Compound, Space group, System, Method, Remark, Result, experiment
GeSi5N8, R-3m, -, DFT (r2SCAN), -, calculated largest gap near E_F 2.871 eV; calculated energy of the lowest unoccupied state relative to the highest occupied state 2.871 eV, -
CuKO, I4/mmm, "neutral copper vacancy, supercell size: 36 atoms", DFT-PBEsol, -, calculated largest gap near E_F 1.418 eV; calculated energy of the lowest unoccupied state relative to the highest occupied state 0.000 eV, -
GeSi2N4, Cc, "Al substituting for Ge, 1 in 4", PBEsol0, "doubtful: the moment doesn't fit the electron count, so bands are partly filled on this k-mesh", calculated largest gap near E_F 4.540 eV; calculated energy of the lowest unoccupied state relative to the highest occupied state 0.000 eV; total magnetic moment per cell 0.750 μ_B; largest local magnetic moment (spin contribution) 0.107 μ_B, -
Cd2SeTe, P1, -, DFT-PBE, -, calculated largest gap near E_F 0.398 eV; calculated energy of the lowest unoccupied state relative to the highest occupied state 0.398 eV, -
Sn2SSe3, P3m1, -, DFT (r2SCAN), -, calculated largest gap near E_F 0.885 eV; calculated energy of the lowest unoccupied state relative to the highest occupied state 0.885 eV, -
GaCu2ScO4, P-3m1, "neutral copper vacancy, supercell size: 32 atoms", PBEsol0, -, calculated largest gap near E_F 1.783 eV; calculated energy of the lowest unoccupied state relative to the highest occupied state 0.000 eV; total magnetic moment per cell 1 μ_B; largest local magnetic moment (spin contribution) 0.240 μ_B, -
CoNaF4, Cmmm, "oxygen substituting for fluorine (next to 1 Co), with 6.25% oxygen", hybrid DFT (HSE06), doubtful, calculated largest gap near E_F 3.103 eV, -
ZrHf3O8, Amm2, "neutral oxygen vacancy (site 3 of 6), supercell size: 24 atoms", DFT-PBE, -, calculated largest gap near E_F 2.611 eV; calculated energy of the lowest unoccupied state relative to the highest occupied state 1.291 eV, -
MgKP, Cmme, "neutral copper interstitial defect, -4.5% biaxial epitaxial strain on (110) (ordered-phase indexing), 24-atom simulation cell", AM05, doubtful, calculated largest gap near E_F 1.312 eV, -
ZnHg2Cd5Se8, P1, "sulfur substituting for selenium (site 8 of 8), sublattice concentration 1/16", DFT-PBE, -, calculated largest gap near E_F 0.226 eV; calculated energy of the lowest unoccupied state relative to the highest occupied state 0.226 eV, -
H4MnO2Cl2, C2/m, -, DFT (r2SCAN), not the ground state, calculated largest gap near E_F 2.876 eV; calculated energy of the lowest unoccupied state relative to the highest occupied state 2.876 eV, -
SiGe, C2/m, under -1% of biaxial strain in the (11-20) plane ({110} on the underlying cubic axes), PW91, -, calculated largest gap near E_F 0.233 eV; calculated energy of the lowest unoccupied state relative to the highest occupied state 0.233 eV, "Si0.5Ge0.5 (alloy, amorphous): optical gap = 1.45 eV (film, hydrogenated a-Si,Ge:H, about 50 at.% Ge, glow discharge, Tauc plot)"